Simulation summary

According to RPBE ΔSCF on r2SCAN+rVV10 geometries, a surface Rh atom (bonded to 9 Rh, and to N and Zr of the adsorbate; 0.2 Å above the adsorbate-free surface's top heavy atom; one of 3 alike) beside intact adsorbed Zr(NMe2)4 on bare Rh(111) surface (surface coverage 1.01 nm⁻²) (remark: its lab check passed, but had no case like this) has an EB(Rh 3d5/2) (EF = 0, calibrated to one experimental line) of 307.15 eV and a rhodium 3d5/2 core-electron binding energy shift (ΔCEBE) from the same level in the substrate of -0.07 eV.